First-principles data

sodium palladium oxide NaPd₃O₄ in Pm3̄n, after r2SCAN structural relaxation / r2SCAN + spin-orbit coupling / average carrier speed at the Fermi level: 3.53 ×10⁵ m/s
polar orthorhombic (Pca21) ZrO2 with La on 3.12% of the cation sites, Y on 3.12% of the cation sites and compensating vacancies on 1.56% of the O sites, stress-free, one quasi-random Zr30LaYO63 cell, uniform polarization reversal through the tetragonal structure / r2SCAN+rVV10 / V/N_cation at the transition state: 34.47 Å³ / calculated energy band gap (at the transition state): 4.0 eV
gas-phase dissociation Rh(cod) → Rh + cod, cod: 1,5-cyclooctadiene / B2GP-PLYP-D3(BJ)//ωB97X-D3(BJ) (remark: not checked against measurements; a ground state's spin is unsure; an atom's spin-orbit lowering may be too small) / bond dissociation energy (BDE) at 0 K: 3.12 eV
a-Si₃N₄ surface bearing 4.3 NH₂ groups and 4.3 NH groups per nm², (1-ethyl-1,4-cyclohexadiene)(ethylbenzene)ruthenium adsorbed on a full inhibitor layer of acetic acid (bound by AcOH + NH2* → C2H3O2* + NH3; 4.3 per nm²), less one molecule per cell,, lateral cell area 1.16 nm², under 10 Pa of gas / transition-state theory on HSE06-D3(BJ)//r2SCAN+rVV10 (remark: not checked against measurements; crowded by its periodic images; one patch of a glass that a learned potential made; the slab has a lower form; with estimated vibrations) / log10(θ) at adsorption-desorption equilibrium for the intact molecule, 250 °C, reactions ignored: -6.4
CH₃CHCH₂* dissociation to CH₃CHCH* + H* on Si-terminated IrSi(011) (cell axes ordered b < a < c) / RPBE//rev-vdW-DF2 (remark: not checked against measurements) / ΔE_r (each adsorbed species calculated separately): 0.18 eV
amorphous InGaZnO4 of low density (5.24 g/cm³), O atom (bonded to 3 In and 1 Ga; 2.76 Å from the defect) at an O vacancy holding two H (charge +2; as one H on metal and a hydroxyl; the missing O was bonded to 2 Ga and 1 Zn; nearest metals Ga at 1.9 Å, Ga at 1.9 Å, Zn at 2.6 Å, In at 3.6 Å and Ga at 3.8 Å) / r²SCAN (remark: such values missed their lab check; a learned potential made the glass) / nuclear quadrupole coupling constant C_Q of ¹⁷O: -2.44 MHz / quadrupolar asymmetry parameter η_Q: 0.32
an isolated pair of neutral Fe and Y atoms, lowest electronic state found, head-on collision, by centre-of-mass energy / scalar-relativistic ωB97M-V (remark: not checked against measurements) / minimum approach distance at an energy of 1000 eV: 0.586 Å / minimum approach distance at an energy of 3000 eV: 0.4067 Å
the gas-phase reaction InMe2(OiPr) + H2O → InMe2(OH) + iPrOH / ωB97M(2)//PBE0-D3(BJ) (remark: not checked against measurements; the saddle lies below the separated products; the reactants first form a complex; the barrier from the reactants' complex may be much higher) / enthalpy of activation, ΔH‡, at T = 298 K for a single step, with separated reactants as the zero of enthalpy: -55.6 kJ/mol